Computed values

formula & system & functional & remark & result \\
\hline
amorphous In-Ga-Zn-O (In:Ga:Zn = 4:2:3) & random O atom, no defects & r²SCAN with a full core hole & such values missed their lab check; a learned potential made the glass & photon energy at which the O K-edge cross-section first reaches 0.25 Mb, averaged over the 3 sites bonded to 3 In and 1 Zn (1 eV broadening, calibrated to the measured ZnO peak) 531.57 eV; photon energy at which the O K-edge cross-section first reaches 0.25 Mb, averaged over the 4 sites bonded to 1 In and 2 Ga (1 eV broadening, calibrated to the measured ZnO peak) 532.35 eV; average K-edge X-ray absorption threshold of the 6 oxygen sites bound to 1 In, 1 Ga and 1 Zn, taken where the cross section reaches 0.25 Mb with 1 eV broadening and calibration against the measured peak of ZnO 531.80 eV; normalized first moment of the O K-edge absorption spectrum over 528–548 eV (1 eV broadening, calibrated to the measured ZnO peak, 32-site average) 538.52 eV; minimum over 32 sites of the intensity-weighted mean energy of the O K-edge absorption in the 528–548 eV range, with 1 eV broadening and calibration to the measured ZnO peak 538.07 eV; centroid energy E_c of the O K-edge X-ray absorption spectrum (integration window 528–548 eV, 1 eV broadening, measured ZnO peak as energy calibrant, largest value for 32 sites) 538.98 eV \\
amorphous In-Ga-Zn-O (In:Ga:Zn = 2:1:1) & O atom (neighbours Zn at 1.92 Å (which has 4 O), Zn at 2.08 Å (4 O), In at 2.14 Å (5 O), In at 2.15 Å (5 O); 3.33 Å from the defect) at an O vacancy (charge +2; the missing O was bonded to 3 In and 1 Zn; nearest metals Zn at 2.1 Å, In at 2.2 Å, In at 2.8 Å, In at 2.9 Å and Ga at 3.1 Å), smeared by 1 eV, energy axis anchored to the peak position measured for ZnO & r²SCAN with a full core hole & such values missed their lab check; a learned potential made the glass; includes a lasting rearrangement of the glass & O K-edge absorption onset at a cross section of 0.25 Mb 531.59 eV; center of mass of the O K-edge XAS spectrum between 528 and 548 eV 538.65 eV; O K-edge XANES peak energy (peak 1 of 4) 534.5 eV; O K-edge NEXAFS peak energy (2nd peak out of 4) 539.1 eV; O K-edge XANES peak position (peak 3 of 4) 541.5 eV; X-ray absorption peak energy E_p (O K edge, 4th of 4 peaks) 544.9 eV \\
amorphous InGaZnO4 of low density (5.24 g/cm³) & O atom (of a hydroxyl; neighbours Ga at 2.09 Å (which has 5 O), Ga at 2.10 Å (5 O), Zn at 2.15 Å (4 O); H at 0.968 Å; 0.97 Å from the defect) at interstitial H (charge +1; as a hydroxyl; nearest metals Ga at 2.4 Å, Ga at 2.5 Å, Ga at 2.5 Å, Ga at 2.6 Å and Zn at 2.8 Å), 1 eV broadening, energy scale calibrated to ZnO's measured peak & r²SCAN with a full core hole & such values missed their lab check; a learned potential made the glass & O K-edge absorption onset at a cross section of 0.25 Mb 533.77 eV; center of mass of the O K-edge XAS spectrum between 528 and 548 eV 539.55 eV; O K-edge XANES peak energy (peak 1 of 3) 535.9 eV; O K-edge NEXAFS peak energy (2nd peak out of 3) 539.0 eV; O K-edge XANES peak position (peak 3 of 3) 542.4 eV \\
amorphous In-Ga-Zn-O (In:Ga:Zn = 1:3:6) & O atom (neighbours Zn at 1.92 Å (which has 4 O), Zn at 1.98 Å (4 O), In at 2.03 Å (5 O)), quenched structure 4 without defects, reorganized into a lower-energy form, spectrum broadened by 1 eV, energy scale aligned using the measured ZnO peak & LAK with a full core hole on r²SCAN geometries & such values missed their lab check; a learned potential made the glass & O K-edge absorption onset at a cross section of 0.25 Mb 531.22 eV; center of mass of the O K-edge XAS spectrum between 528 and 548 eV 538.42 eV; O K-edge XANES peak energy (peak 1 of 4) 532.8 eV; O K-edge NEXAFS peak energy (2nd peak out of 4) 536.6 eV; O K-edge XANES peak position (peak 3 of 4) 542.5 eV; X-ray absorption peak energy E_p (O K edge, 4th of 4 peaks) 546.0 eV \\